First-principles data

When Hf2ZrC3 [P-3m1] is calculated with GGA-PBEsol, the c-axis resistivity–mean free path product is 28.32 10⁻¹⁶ Ω m². We ran r²SCAN on Al4Ag [I4/m] (fixed CuAl4 cell) and found that its c-axis resistivity–mean free path product is 6.073 10⁻¹⁶ Ω m². When Ni2YB2C [I4/mmm] ((001) biaxial strain, ε∥ = -3%, ε⊥ = 0) is calculated with GGA-PBEsol, the c-axis resistivity–mean free path product is 9.876 10⁻¹⁶ Ω m², the strain energy per atom is 29.56 meV per atom and the half-trace of the in-plane stress tensor (compression negative) is -16.15 GPa. When Ga3Pt2 [P-3m1] (+0.75% isotropic strain within the (0001) plane) is calculated with r²SCAN, the c-axis resistivity–mean free path product is 22.48 10⁻¹⁶ Ω m², the strain energy per atom is 0.909 meV per atom and the half-trace of the in-plane stress tensor (compression negative) is 1.196 GPa. We ran GGA-PBEsol on alpha-Ta2C [P-3m1] (at 9 GPa) and found that its c-axis resistivity–mean free path product is 19.73 10⁻¹⁶ Ω m². We ran GGA-PBEsol on W2TaN3 [P-62m] and found that its c-axis resistivity–mean free path product is 7.167 10⁻¹⁶ Ω m², its Poisson's ratio (Hill) is 0.280, its longitudinal acoustic velocity (polycrystalline average) is 6.428 km/s, its vt (polycrystal) is 3.553 km/s and its Debye temperature (elastic) is 542.8 K. We ran r²SCAN on Cu2NbTi [P-6m2] and found that its c-axis resistivity–mean free path product is 12.43 10⁻¹⁶ Ω m². We ran GGA-PBEsol on Sc2Co [I4/mcm] and found that its c-axis resistivity–mean free path product is 20.05 10⁻¹⁶ Ω m².